First-principles data

YScAl3N5 [Cm] | DFT-LDA (remark: doubtful: it includes the strain energy of another functional's geometry) | energy of formation -1.7 eV/atom
carrollite (Co2CuS4) | r2SCAN meta-GGA | energy of formation -0.5 eV/atom
AsBaFe2P [I4mm, tetragonal] | DFT (PBEsol) | energy of formation -0.7 eV/atom
Ni5Pd2 [C2/m, monoclinic] | PET-OMat-S (machine-learned potential) | energy of formation 0.0 eV/atom
Cu2SSe [P3m1] | DFT-LDA (remark: doubtful: it includes the strain energy of another functional's geometry) | energy of formation -0.1 eV/atom
CdIrO6Sr3 [R-3c, rhombohedral] | r2SCAN meta-GGA (remark: doubtful: it includes the strain energy of another functional's geometry) | energy of formation -2.2 eV/atom
BrCl2Mg6P3 [R32, rhombohedral] | DFT (PBEsol) | energy of formation -0.9 eV/atom
Cd6SSe5 [P31m, trigonal] | PBEsol+D3 | energy of formation -0.6 eV/atom
Ge2Sb2Te5 [Cm] | r2SCAN meta-GGA (remark: doubtful: it includes the strain energy of another functional's geometry) | energy of formation 0.0 eV/atom; vs experiment: Ge2Sb2Te5 (layered tetradymite-like, P-3m1): formation enthalpy = -96.16 kJ/mol (298 K, silver-saturated, extrapolated from 455-505 K, EMF of galvanic cells)
Li4CuAg3S4 [I-42m] | DFT (PBEsol) | energy of formation -0.7 eV/atom
CuGaOS [P3m1, trigonal] | DFT (PBEsol) | energy of formation -0.7 eV/atom
Al4C2Si [R-3m, rhombohedral] | PBE+D4 (remark: doubtful: it includes the strain energy of another functional's geometry) | energy of formation 0.0 eV/atom
InGaNAs [R3m] | PET-MAD-S 1.6 (machine-learned potential) | energy of formation 0.1 eV/atom
AlGaSe3 [R3c, rhombohedral] | PET-MAD-S 1.6+D3(BJ) (machine-learned potential) | energy of formation -0.7 eV/atom
Ru2Si3WZr3 [Amm2, orthorhombic] | BLYP (remark: doubtful: it includes the strain energy of another functional's geometry) | energy of formation -0.7 eV/atom
NbO8VW2 [Pmmm, orthorhombic] | MS2 (remark: doubtful: it includes the strain energy of another functional's geometry) | energy of formation -2.2 eV/atom